Simulation summary

When ordered SrZnGe0.5Sn0.5 (space group P-6m2, No. 187) is calculated with r2SCAN+D3(BJ)-ATM, the density of states within about 0.4 eV of the Fermi level is 0.256 states/eV per atom.
We ran DFT (PBEsol) on a Sr substitutional on Ba (10-fold site) in Ba2GeBi2 (space group C2/m, No. 12) (1-in-12 replacement) and found that its substitution energy is 0.36 eV.